Calculated properties

Crystal & Space group & Method & Static dielectric constant ε$_{0}$ \\
\hline
Ba$_{5}$Zr$_{3}$Ti$_{2}$O$_{15}$ & R$\bar{3}$m & r²SCAN & 105.7 \\